With HISS, we obtain for H_i in a-In-Ga-Zn-O (In:Ga:Zn = 1:1:2) (162-atom cell, configuration 3) (remark: a learned potential made the glass; the activation energy is too high, to judge by measurements; the highest saddle's energy is only estimated) a long-range migration barrier from the deepest site (charge +1) of 1.23 eV.